First-principles data

MACE-MPA-0 (machine-learned potential) run on inverse spinel Al₅LiO₈, Vac_O⁰ center (next to 3 Al and 1 Li), supercell size: 56 atoms, reference: pure elements finished: defect formation energy = 7.6 eV